DFT results

Q: What does mBEEF give for the neutral Mg self-interstitial (Mgᵢ) in Mg₁₄GaSn in Amm2, orthorhombic (32-atom cell, from the pure elements) (remark: doubtful: it includes the strain energy of another functional's geometry)?
A: The E_form is 1.41 eV.

Q: What does DFT-HSE06 give for a neutral missing N atom (v_N) (site 3 of 6) in InGa₂Al₅N₈ in Pmm2, orthorhombic (32-atom cell, from the pure elements) (remark: doubtful: it includes the strain energy of another functional's geometry)?
A: The E_form is 4.49 eV.